Computed values

Within ωB97M-V/SMD//B3LYP-D4, the first intermediate in the aqueous cleavage of the B-N bond of B(OH)2-NHSiH3 (a cluster model of SiBN) by HF2⁻ (3 further explicit waters, etchant at 1 mol/L, associative path; at this point: adduct) is found to have a B-N Wiberg bond order (bond to the leaving group) of 0.84, an intrinsic atomic orbital charge on the central B of 0.89 e, an intrinsic atomic orbital charge on the leaving N of -1.04 e and a B-F Wiberg bond order (new bond) of 0.69.

the third transition state in the aqueous cleavage of the B-N bond of B(OH)2-NHSiH3 (a cluster model of SiBN) by F⁻ (3 further explicit waters, etchant at 1 mol/L, associative path; at this point: H transfer) was studied in ωB97M-V/SMD//B3LYP-D4, where its B-N Wiberg bond order (bond to the leaving group) equals 0.53, its intrinsic atomic orbital charge on the central B equals 0.90 e and its intrinsic atomic orbital charge on the leaving N equals -0.88 e.

the second transition state in the aqueous cleavage of the B-N bond of B(OH)2-NHB(NH2)2 (a cluster model of boron nitride) by HF2⁻ (3 further explicit waters, etchant at 1 mol/L, associative path; at this point: 2 H transfers) was studied in ωB97M-V/SMD//B3LYP-D4, where its B-N Wiberg bond order (bond to the leaving group) equals 0.76, its intrinsic atomic orbital charge on the central B equals 0.89 e and its intrinsic atomic orbital charge on the leaving N equals -0.88 e.

Within ωB97M-V/SMD//B3LYP-D4, the fourth transition state in the aqueous cleavage of the B-N bond of B(NH2)(OH)-NHB(NH2)2 (a cluster model of boron nitride) by HF2⁻ (3 further explicit waters, etchant at 1 mol/L, associative path; at this point: B-N breaks) is found to have a B-N Wiberg bond order (bond to the leaving group) of 0.19, an intrinsic atomic orbital charge on the central B of 0.94 e and an intrinsic atomic orbital charge on the leaving N of -0.81 e.

Within ωB97M-V/SMD//B3LYP-D4, the third transition state for B–N bond cleavage in B(OH)2-NHSiH3 (SiBN cluster model) by HF in water (3 further explicit waters, etchant at 1 mol/L, associative path; at this point: B-N breaks) is found to have a B-N Wiberg bond order (bond to the leaving group) of 0.18, an intrinsic atomic orbital charge on the central B of 0.99 e and an intrinsic atomic orbital charge on the leaving N of -0.97 e.

TS2 for B–N bond cleavage in B(OH)2-NHSiH3 (SiBN cluster model) by aqueous OH⁻ (3 further explicit waters, etchant at 1 mol/L, associative path; at this point: H transfer) was studied in ωB97M-V/SMD//B3LYP-D4, where its B-N Wiberg bond order (bond to the leaving group) equals 0.65, its intrinsic atomic orbital charge on the central B equals 0.84 e and its intrinsic atomic orbital charge on the leaving N equals -0.95 e.

Within ωB97M-V/SMD//B3LYP-D4, the second transition state in the aqueous cleavage of the B-N bond of B(OH)2-NHBH2 (a cluster model of boron nitride) by HF with H3O⁺ (3 further explicit waters, etchant at 1 mol/L, its parts already together, associative path; at this point: H transfer) is found to have a B-N Wiberg bond order (bond to the leaving group) of 0.81, an intrinsic atomic orbital charge on the central B of 0.92 e and an intrinsic atomic orbital charge on the leaving N of -0.82 e.

B(OH)2-NHBH2 dissolved in water (initial state, bond at the dash not yet attacked) was studied in ωB97M-V/SMD//B3LYP-D4, where its B-N Wiberg bond order (bond to the leaving group) equals 0.92, its intrinsic atomic orbital charge on the central B equals 0.95 e, its intrinsic atomic orbital charge on the leaving N equals -0.84 e, its HOMO energy equals -11.040 eV and its LUMO energy (may be a diffuse state) equals 0.712 eV.